{"formula": "SeCl⁻ formation by electron attachment to gas-phase SeCl2 with loss of a neutral chlorine atom", "xc": "PBE0-D3(BJ)//ωB97X-D3(BJ)", "remark": "not checked against measurements", "thermochemical threshold energy at 0 K [eV]": 0.17}
{"formula": "diffusion of the Co vacancy along the coincidence interface of Si-terminated CoSi2(111) with β-Si3N4(0001)", "case": "matched at 4:1 surface cells, rotated by 0°, Si3N4 strained by -1.2% and -1.2%", "xc": "r²SCAN", "remark": "this method missed its lab check; an idealized interface", "migration barrier (along [-101]) [eV]": 3.19, "migration barrier (along [1-21]) [eV]": 3.19, "migration barrier in the easiest direction minus the bulk's [eV]": 0.56, "migration barrier in the easiest direction minus the bulk's, plus the segregation energy [eV]": -0.29}
{"formula": "Si", "sg": "P63/mmc", "case": "prismatic stacking fault on (11-20), with a shift of 1/2[1-101], repeated every 31 Å", "xc": "HSE06 on r2SCAN geometries", "remark": "not checked against measurements", "calculated band gap narrowing [eV]": 0.050, "valence band edge relative to the perfect crystal's [eV]": 0.045, "conduction band edge relative to the perfect crystal's [eV]": -0.005, "calculated band gap without the fault [eV]": 0.965}
{"formula": "(3-dimethylaminopropyl)dimethylindium adsorbed on bare amorphous InGaZnO4", "case": "coverage 0.86 per nm², reacted: split into InC6H15N (on O) and CH3 (on In), 1 In-C bond opened", "xc": "rev-vdW-DF2//r2SCAN+rVV10", "remark": "not checked against measurements; one small patch, and a learned potential made the glass; other products may be lower", "reactive adsorption energy from the gas (negative if exothermic) [eV]": -2.41}
{"formula": "the gas-phase ion-pair formation e⁻ + SiHClBr2 → SiHBr2⁺ + Cl⁻ + e⁻", "xc": "CCSD(T)//ωB97X-D3(BJ)", "remark": "not checked against measurements", "thermochemical threshold energy at 0 K [eV]": 8.70}
{"formula": "gaseous GaMe(NH2)2", "case": "name: diamido(methyl)gallium", "xc": "B2GP-PLYP-D3(BJ)//ωB97X-D3(BJ)", "remark": "not checked against measurements; the ion is at best metastable", "adiabatic electron affinity [eV]": -0.37, "anion vertical detachment energy [eV]": 0.28}
{"formula": "gaseous NiCl(OH)⁻", "case": "doublet, anion of: chloro(hydroxo)nickel", "xc": "ωB97X-D3(BJ)", "harmonic wavenumber (mode 1 of 6 in ascending order) [cm-1]": 109, "harmonic wavenumber (mode 2 of 6 in ascending order) [cm-1]": 150, "harmonic wavenumber (mode 3 of 6 in ascending order) [cm-1]": 324, "harmonic wavenumber (mode 4 of 6 in ascending order) [cm-1]": 575, "harmonic wavenumber (mode 5 of 6 in ascending order) [cm-1]": 679, "harmonic wavenumber (mode 6 of 6 in ascending order) [cm-1]": 3860}
{"formula": "reaction HCl* + O* → OH* + Cl* on Al-terminated Al3Ti(110)", "xc": "harmonic transition-state theory on optB88-vdW//rev-vdW-DF2", "remark": "the same calculation in rev-vdW-DF2 missed its lab check on barriers; no saddle was found on the path", "log10 of the backward rate constant in s⁻¹ (300 °C, per site at unit coverages)": 10.3}
{"formula": "the gas-phase reaction WF4Cl2 → WF4Cl + Cl", "xc": "PBE0-D3(BJ)", "bond dissociation enthalpy at 298 K [kJ/mol]": 289.2, "reaction entropy at 298 K and 1 bar [J/(mol K)]": 158}
{"formula": "elemental tantalum (Ta)", "sg": "Im-3m", "case": "in uniaxial strain normal to (110), lateral lattice held", "xc": "r²SCAN", "remark": "not checked against measurements; in r2SCAN an instability sets in before the peak", "ideal strength in uniaxial strain (first peak of the true stress) [GPa]": 36.4, "engineering tensile strain at the peak stress [%]": 33, "ratio of the ideal strength to the longitudinal modulus": 0.124}
{"formula": "five-coordinate site of GaF3(01-12)", "case": "reaction Ga(OCH3)* + F* + Si(CH3)3(OCH3)(g) → Ga(OCH3)2* + SiF(CH3)3(g) at a top Ga atom (originally bonded to 5 F), 2.01 nm² cell", "xc": "HSE06-D3(BJ)//r2SCAN+rVV10", "remark": "not checked against measurements; a state may be metastable", "reaction energy of the ligand's uptake [eV]": -0.25}
{"formula": "non-crystalline In–Ga–Zn oxide with [In]:[Ga]:[Zn] = 1:1:4", "case": "O atom (bonded to 4 Zn at 1.90 to 2.01 Å), defect-free, quenched sample 3", "xc": "HSE06 on r2SCAN geometries", "remark": "such values missed their lab check; a learned potential made the glass", "quadrupole coupling C_Q of ¹⁷O [MHz]": -1.46}